1. rhombohedral GaSb (R-3m, No. 166), under uniaxial strain of +2% in the [0001] direction, other dimensions fixed: r2SCAN total energy per atom referenced to zero strain 3.943 meV/atom, longitudinal stress in uniaxial tension (+) or compression (−) 2.107 GPa
2. monoclinic Ca<sub>2</sub>Sn<sub>3</sub>O<sub>8</sub> (C2/m, No. 12), under uniaxial strain of +2% in the [010] direction, other dimensions fixed: r2SCAN average nearest-neighbor distance 2.105 Å, distance from tin to the closest atom in its first coordination shell 2.052 Å, maximum distance from Sn to its first-shell neighbors 2.186 Å